{"formula": "perovskite CaTiO3 with 2 Gd for Ca and 1 Ca vacancy in 8 formula units", "case": "lowest arrangement found, stress-free, space group Pm", "xc": "DD-PBE0 on r2SCAN+rVV10 geometries", "remark": "not checked against measurements; 4f levels left out", "computed band gap Eg [eV]": 4.03}
{"formula": "Sr/Ge co-doped rocksalt AlN with 4.17% Sr and 4.17% Ge on the cation sites", "case": "relaxed lattice parameters and positions (zero stress), one Al44Sr2Ge2N48 SQS, no configurational averaging", "xc": "r2SCAN", "remark": "the same calculation in HSE06 missed its lab check", "computed band gap Eg (counting any defect levels) [eV]": 3.19}
{"formula": "P21/c HfO2 with 6.25% of the cations replaced by Al and 3.12% by Mo", "case": "relaxed lattice parameters and positions (zero stress), one Hf29Al2MoO64 SQS, no configurational averaging", "xc": "r2SCAN", "remark": "not checked against measurements", "computed band gap Eg (counting any defect levels) [eV]": 2.09}
{"formula": "B3-type GaN with cation-site occupancies of 12.5% Mg and 12.5% Ge", "case": "relaxed lattice parameters and positions (zero stress), one Ga36Mg6Ge6N48 SQS, no configurational averaging", "xc": "r2SCAN+rVV10", "remark": "the same calculation in HSE06 missed its lab check", "computed band gap Eg (counting any defect levels) [eV]": 1.91}